Calculated properties

Formula & Space group & System & Method & Remark & Result \\
\hline
clean Si(100)-p(2×2) surface with asymmetric dimers & - & surface Si atom (bonded to 3 Si, and to C of the adsorbate; 0.2 Å below the adsorbate-free surface's top heavy atom) beside reacted ZnMe2 (split into CH3Zn (on Si) and CH3 (on Si)), surface coverage 0.85 nm⁻² & HSE06 ΔSCF on r2SCAN+rVV10 geometries & its lab check passed, but had no case like this; other products may be lower & Si 2p3/2 XPS peak position on a binding-energy scale zeroed at the adsorbate-free surface's vacuum level and calibrated with one measured line 104.69 eV; Si 2p3/2 binding energy shift relative to the substrate peak 0.40 eV \\
clean monoclinic HfO$_{2}$(001) & - & ordered monolayer of the thiol C8H18S (R-SH → RS* + H*, R = octyl, H* on a surface anion), packing density 3.79 molecules/nm², 1 per supercell & optB88-vdW on rev-vdW-DF2 geometries & this kind of calculation missed its lab check; such changes were mostly too negative & Φ$_{coated}$ − Φ$_{uncoated}$ (step in E$_{vac}$ at zero band bending) -1.23 eV \\
methylated amorphous SiO2 (a model of SiOCH), with 2.8 Si-CH3 and 1.4 OH per nm² & - & reaction [C2H3O2]* + Ta(NMe2)5 → NMe2* + [C2H3O2]Ta(NMe2)4 (Ta(NMe2)5 = pentakis(dimethylamido)tantalum) at a full inhibitor layer of acetic acid (bound by AcOH + OH* → C2H3O2* + H2O; 0.7 per nm²), 1.45 nm² cell, gas at 10 Pa & transition-state theory on r2SCAN+rVV10 & not checked against measurements; one patch of a glass that a learned potential made; the slab may have a lower form; with estimated vibrations & log10 of the net turnover frequency in s⁻¹ at 150 °C, neglecting competing reactions -19.7; log10 of the net turnover frequency in s⁻¹ at 250 °C, neglecting competing reactions -16.3; log10 of the net turnover frequency in s⁻¹ at 350 °C, neglecting competing reactions -14.0 \\
GaN (P63mc) with Te on 2.78% of the N sites (1.2×10²¹ cm⁻³) & - & periodic array of neutral dopants, at the undoped r2SCAN lattice, no spin-orbit coupling & TASK on r2SCAN geometries & not checked against measurements & conduction-band shift ΔE$_{c}$ relative to the undoped crystal, aligned at the host cores -0.093 eV; Bloch spectral weight of the CB edge 92 %; Te character of the CBM 0.6 % \\
RuCp2 adsorbed on Ru(0001) precovered with 10.1 O per nm² & - & simulation cell of 1.59 nm² in the surface plane & rev-vdW-DF2 & includes a transfer of charge that depends on the cell, and is probably overstated & adsorbate net charge from Bader charge analysis 0.42 e; change in work function due to adsorption -1.28 eV; highest-frequency harmonic mode of the adsorbate 3157 1/cm \\
Ti$_{3}$SiC$_{2}$ (titanium carbosilicide) & P6$_{3}$/mmc & Cu diffusing by the vacancy mechanism, Si-site substitutional–vacancy pair, vacancy also on the Si site & RPBE on r2SCAN geometries & not checked against measurements & impurity–vacancy binding energy (positive if attractive) -0.01 eV \\
InAs (indium monoarsenide) & - & Mg at an interstitial site (Mg$_\text{i}$), μ$_{i}$ = μ$_{i}$(pure element) for every species & r2SCAN+rVV10 with HSE06 band edges & a lower state may be missing; not checked against measurements & formation energy with the Fermi level at midgap -0.50 eV; stable charge state q at midgap E$_{F}$ 2 e \\
amorphous InGaZnO4 of low density (5.24 g/cm³) & - & O atom (bonded to 1 In, 1 Ga and 1 Zn at 1.84 to 2.11 Å), defect-free, quenched sample 1 & DFT (r2SCAN) & such values missed their lab check; a learned potential made the glass & ¹⁷O quadrupole coupling constant (C_Q) 4.79 MHz; electric field gradient asymmetry parameter 0.08 \\
Pca2_1 Hf$_{0.5}$Zr$_{0.5}$O$_{2}$ (110) slab in vacuum (8 cation layers) & - & polar c axis, alternating Hf and Zr planes, 1×2 supercell, clean surfaces & r2SCAN+rVV10 & not checked against measurements & mean metal–ligand bond distance ⟨d⟩ in metal layer 1 numbered from the surface and averaged over the two faces 2.068 Å; mean metal–ligand bond distance ⟨d⟩ in metal layer 2 numbered from the surface and averaged over the two faces 2.132 Å; mean metal–ligand bond distance ⟨d⟩ in metal layer 3 numbered from the surface and averaged over the two faces 2.135 Å; mean metal–ligand bond distance ⟨d⟩ in metal layer 4 numbered from the surface and averaged over the two faces 2.140 Å \\
(NH$_{2}$ + H)/AlN(10$\bar{1}$0) at full coverage (one NH$_{2}$ atop each surface Al, one H atop each surface N) & - & band of the antisymmetric Al-N stretch of NH bonded to three Al (mixed with the skeletal bend at NH bonded to three Al; skeletal bend at Al bonded to four N; 9 modes per cell), lateral cell size 0.9 nm² & r2SCAN+rVV10 & not checked against measurements & surface-normal component of the infrared intensity per cell 3.0 km/mol \\
(2×2)-O_fcc/Ir(111) at θ_O = 0.25 & - & surface Ir atom (bonded to 9 Ir, and to I of the adsorbate; 1.2 Å below the adsorbate-free surface's top heavy atom; one of 2 alike) beside reacted SiH2I2 (split into HISi (on Ir and O), OH (with O from the slab, with no bond to the surface) and I (on Ir)), surface coverage 0.98 nm⁻² & r2SCAN ΔSCF on r2SCAN+rVV10 geometries & its lab check passed, but had no case like this; other products may be lower & E$_{B}$(Ir 4f7/2) (E$_{F}$ = 0, calibrated to one experimental line) 60.31 eV; Ir 4f7/2 binding energy shift relative to the substrate peak -0.50 eV; Ir 4f7/2 initial-state shift vs. the substrate line -0.51 eV; ΔBE_final(Ir 4f7/2) vs. substrate peak 0.01 eV \\
O vacancy near the interface in HfO$_{2}$/SiO$_{2}$/Si(001) & - & 0.3 Å into the Si from interface 1, the upper (001) face of Si against SiO2, total charge 0, reaction: Si-Si + H2 → Si-H + H-Si & r2SCAN+rVV10 & one path at one site in one model; not checked against measurements & initial-state energy relative to the isolated neutral site and gas-phase H$_{2}$ -0.35 eV; E$_{TS}$ relative to neutral site + H$_{2}$(g) 2.01 eV; energy of the reaction-path end point relative to the neutral site and H$_{2}$ at infinite separation 0.55 eV \\
the reaction CH3C(C)CH* → CH3C(C)C* + H* on Rh(111) & - & - & harmonic transition-state theory on rev-vdW-DF2 & this method missed its lab check on barriers & decadic logarithm of the forward rate coefficient in s⁻¹ at 200 °C 6.6; decadic logarithm of the forward rate coefficient in s⁻¹ at 300 °C 7.7; decadic logarithm of the forward rate coefficient in s⁻¹ at 400 °C 8.5; log10(k$_{rev}$/s⁻¹) at 300 °C, per site at unit coverages 8.6 \\
Cu (copper) & Fm$\bar{3}$m & substitutional Sc (Sc$_\text{Cu}$) & LAK + defect scattering theory & - & Δρ$_{0}$/c in the dilute limit 6.26 μΩ cm per at.% \\
amorphous In-Zn oxide (In:Zn = 1:3) & - & In atom (with a share of the trapped electrons; neighbours O at 2.07, 2.12, 2.15 and 2.21 Å; nearest metal Zn at 2.84 Å; 2.03 Å from the defect) at an O vacancy (charge 0; the missing O was bonded to 2 In and 2 Zn; nearest metals Zn at 1.6 Å, In at 2.0 Å, Zn at 2.2 Å, In at 2.6 Å and Zn at 2.7 Å) & DFT (r2SCAN) & such values missed their lab check, which had only other elements; a learned potential made the glass; it may ionize in a larger cell; the sign means little, as η is near 1 & ¹¹⁵In C_Q -149 MHz; electric field gradient asymmetry parameter 0.94 \\
a-Si$_{3}$N$_{4}$ with an areal density of 4.3 per nm² for NH$_{2}$ and 4.3 per nm² for NH & - & reaction Mo(CO)6 → Mo(CO)5* + CO at a full inhibitor layer of acetic acid (bound by AcOH + NH2* → C2H3O2* + NH3; 4.3 per nm²), less one molecule per cell,, cell footprint 1.16 nm², gas pressure set to 10 Pa & transition-state theory on rev-vdW-DF2//r2SCAN+rVV10 & not checked against measurements; its edge-sharing tetrahedra may be unusually reactive; one patch of a glass that a learned potential made; the slab has a lower form; with estimated vibrations & log10 k$_{fwd}$ (k$_{fwd}$ in s⁻¹, adsorbed reactant) at 250 °C 0.1 \\
dissociation of adsorbed TiI into adsorbed Ti and adsorbed I on N/Ti-terminated TiN(100) & - & - & r2SCAN+rVV10//rev-vdW-DF2 & this method puts whole depositions too far uphill & reaction energy relative to isolated adsorbed species, without coadsorbate interactions 1.15 eV \\
TiSi (titanium monosilicide) & Pnma & Si self-interstitial (Si$_\text{i}$) & PBEsol + transition-state theory with r2SCAN vibrations & the same calculation in r2SCAN missed its lab check on diffusion in compounds & log₁₀ of the defect's own diffusivity parallel to b (cm²/s, not multiplied by defect concentration) at 300 °C -15.8 \\
amorphous InGaZnO_x (In/Ga/Zn molar ratio 3/1/2) & - & O atom (bonded to 3 In and 1 Zn; 3.07 Å from the defect) at an O vacancy holding two H (charge +2; as one H on metal and a hydroxyl; the missing O was bonded to 2 In, 1 Ga and 1 Zn; nearest metals In at 2.0 Å, In at 2.2 Å, Ga at 2.2 Å, Zn at 2.9 Å and Ga at 3.4 Å) & HSE06 on r2SCAN geometries & such values missed their lab check; a learned potential made the glass & ¹⁷O quadrupole coupling constant (C_Q) 3.24 MHz \\
amorphous ternary oxide containing gallium and zinc in a mole ratio of 1 to 2 & - & O atom (bonded to 4 Zn; 3.16 Å from the defect) at an O vacancy holding one H (charge +1; as H on metal; the missing O was bonded to 1 Ga and 3 Zn; nearest metals Ga at 1.8 Å, Zn at 1.9 Å, Zn at 2.4 Å, Zn at 3.0 Å and Zn at 3.2 Å) & DFT (r2SCAN) & not checked against measurements; a learned potential made the glass; without the cell's charged background, about 0.2 eV higher per unit of positive charge; with the core hole its sign may differ & O 1s binding energy shift without final-state effects, relative to the O average in the defect-free film -0.17 eV; defect-induced initial-state shift in the O 1s binding energy of the same atom 0.00 eV \\
reaction Ni(dmap)* → Ni(CH3N(CH3)CH2C(CH3)O)* + H* on Ni/Si-terminated NiSi(111) & - & dmap: 1-dimethylamino-2-propoxide & optB88-vdW//rev-vdW-DF2 & this method puts whole depositions too far uphill & reaction energy relative to isolated adsorbed species, without coadsorbate interactions 0.35 eV \\
substitution of C$_{3}$H$_{4}$O$_{4}$ for H$_{2}$O in aqueous [TiO(H$_{2}$O)$_{5}$]²⁺ to form [TiO(C$_{3}$H$_{4}$O$_{4}$)(H$_{2}$O)$_{4}$]²⁺ & - & ligand, in any protonation state: malonate & r2SCAN-D4/SMD//B3LYP-D4 with no outer waters & not checked against measurements, and ωB97M-V/SMD's mean absolute error on binding constants is 8.1 log units & logarithm of the equilibrium constant (log_10 K) at 25 °C -1.8 \\
gaseous Ni(OH) & - & name: hydroxonickel & CCSD(T)//ωB97X-D3(BJ) & not checked against measurements; spin-contaminated; a ground state's spin is unsure & AEA 1.08 eV \\
B at the coincidence boundary between Ru (0001) and 3C-SiC (111) terminated by Si & - & ground-state interstitial site, one solute per 0.76 nm² of interface, 4:3 surface-cell match, rotation angle 30°, SiC under 1.4% and 1.4% in-plane strain & DFT (r2SCAN) & not checked against measurements; an idealized interface, with no sites tried inside the SiC & solute segregation energy, referenced to an interstitial site in bulk Ru (negative values favour segregation) -1.45 eV \\